DFT results

Within an optimally tuned hybrid (PBE-based), SrAlSiN3 (P21) is found to have a tuned amount of Fock exchange in the short range of 24.9 % and a spread Ω of the Wannier function used in the optimal tuning of 1.71 Å². orthorhombic CFLuN2 (Pmmm, #47) was studied in an optimally tuned hybrid (PBE-based), where its tuned amount of Fock exchange in the short range equals 33.2 % and its spread Ω of the Wannier function used in the optimal tuning equals 1.26 Å². Within an optimally tuned hybrid (PBE-based), monoclinic CaK2Se4Zr (C2/m, #12) is found to have a tuned amount of Fock exchange in the short range of 35.5 % and a spread Ω of the Wannier function used in the optimal tuning of 2.51 Å². trigonal O8RbS2Sc (P-3, #147) was studied in an optimally tuned hybrid (PBE-based), where its tuned amount of Fock exchange in the short range equals 40.7 % and its spread Ω of the Wannier function used in the optimal tuning equals 3.08 Å².